{"formula": "Sr2In6Cd", "sg": "#164", "xc": "MACE-MPA-0 (machine-learned potential)", "E_f [eV per atom]": -0.32}
{"formula": "ErZrCo2", "sg": "#225", "xc": "HSE06", "DOS within ~0.2 eV of E_F [states/eV per atom]": 0.434, "spin polarization around the Fermi energy [%]": 24.41, "max. atomic spin moment m_s [μB]": 2.731}
{"formula": "Na2AuCoO4", "sg": "#6", "case": "under 2 GPa pressure", "xc": "PBEsol", "max. atomic spin moment m_s [μB]": 1.484}
{"formula": "Mo2VReTe8", "sg": "Imm2", "case": "+1% biaxial strain in the (010) plane", "xc": "evGW@r2SCAN", "theoretical minimum vertical band gap [eV]": 1.135}
{"formula": "Zr3TaC2", "sg": "#12", "xc": "MACE-MPA-0 (machine-learned potential)", "VRH shear modulus G [GPa]": 43.71, "modulus of elasticity (Hill average) [GPa]": 116.7, "ω_max(Γ) of the simulation cell [cm⁻¹]": 564.6, "Poisson's ratio (Voigt–Reuss–Hill average)": 0.335, "polycrystalline longitudinal elastic wave velocity v_l [km s⁻¹]": 4.648, "aggregate shear-wave velocity V_S [km s⁻¹]": 2.315}
{"formula": "Pt", "sg": "R-3m", "case": "+2% biaxial strain in the (0001) plane, other dimensions held", "xc": "MEAM (force field)", "strain-induced change in total energy [meV/atom]": 21.87, "average in-plane normal stress (+ tensile, − compressive) [GPa]": 10.91}
{"formula": "HfSnPtSe6", "sg": "#146", "xc": "PET-OMat-S+D3(BJ) (machine-learned potential)", "remark": "doubtful: it relaxed to a cell whose proportions differ from the given one's by over 8%", "VRH shear modulus G [GPa]": 11.91, "modulus of elasticity (Hill average) [GPa]": 32.62, "C11 [GPa]": 80.10, "C12 [GPa]": 62.93, "C13 [GPa]": 24.51, "C33 [GPa]": 39.56}
{"formula": "Cu4Ag3In3Sn2", "sg": "R3m", "xc": "HSE06", "remark": "doubtful: it includes the strain energy of another functional's geometry", "E_f [eV per atom]": 0.07}
{"formula": "SrMgSi", "sg": "#62", "case": "-2% strain applied along the [100] axis", "xc": "HSE06", "atomic volume [Å3/atom]": 24.9}
{"formula": "MnFe3Ge4", "sg": "#146", "xc": "PET-OMat-S (machine-learned potential)", "atomic volume [Å3/atom]": 13.0}
{"formula": "C10H8N2Te2", "sg": "P21/c", "xc": "MS0", "electron band mass [m_e]": 1.97}
{"formula": "Ge2H12B2N2", "sg": "#14", "case": "under 4 GPa pressure", "xc": "HSE06", "theoretical minimum vertical band gap [eV]": 4.569}
{"formula": "LaCoIn5", "sg": "P4/mmm", "case": "+2.25% shear strain between [100] and [001]", "xc": "HSE06", "theoretical VBM–CBM gap [eV]": 0.00}
{"formula": "TaNb4N5", "sg": "R-3m", "xc": "LDA", "remark": "doubtful: it includes the strain energy of another functional's geometry", "E_f [eV per atom]": -1.38}
{"formula": "Hf2Zr2SSe7", "sg": "#156", "case": "+3% (0001) biaxial strain", "xc": "HSE06", "theoretical VBM–CBM gap [eV]": 1.17}
{"formula": "lead(IV) oxide", "sg": "#12", "xc": "SCAN", "remark": "doubtful: it includes the strain energy of another functional's geometry", "E_f [eV per atom]": -0.95, "measured": "PbO2 (plattnerite, P42/mnm): formation enthalpy -277.4 kJ/mol (298.15 K)"}
{"formula": "Sn3Zn2Te5", "sg": "#166", "case": "under 2 GPa pressure", "xc": "r2SCAN", "atomic volume [Å3/atom]": 27.4}
{"formula": "Ag2PbSe3", "sg": "Cmc21", "xc": "PBEsol", "atomic volume [Å3/atom]": 28.0}
{"formula": "Ag3NbS3Te", "sg": "R3m", "xc": "HSE12s", "theoretical minimum vertical band gap [eV]": 2.716}
{"formula": "Sc2TiZnN", "sg": "#123", "case": "-4.5% strain applied along the [001] axis", "xc": "MS-B86bl", "atomic volume [Å3/atom]": 15.7}
{"formula": "FePd3Cu", "sg": "#63", "xc": "PBEsol", "polycrystalline longitudinal elastic wave velocity v_l [km s⁻¹]": 5.173, "aggregate shear-wave velocity V_S [km s⁻¹]": 2.583, "θ_D from elastic constants [K]": 362.7}
{"formula": "Cs2H2SSe", "sg": "P-1", "xc": "PBEsol", "onset of the high-absorption region (α ≥ 10/μm) [eV]": 3.663, "reflectance (589 nm) [%]": 10.65, "optical constant n at 589 nm": 1.969, "extinction coefficient k at 589 nm": 0.000, "optical constant n at 193 nm": 2.173, "extinction coefficient k at 193 nm": 0.735}
{"formula": "CuZnGaSe3", "sg": "#8", "case": "ordering with Cm symmetry, 57% of pairs unlike", "xc": "PET-OMat-S (machine-learned potential)", "atomic volume [Å3/atom]": 23.1}
{"formula": "Nb2Rh2AlSb", "sg": "#122", "case": "cell parameters taken from Nb2Rh2InSb", "xc": "r2SCAN", "theoretical VBM–CBM gap [eV]": 0.43}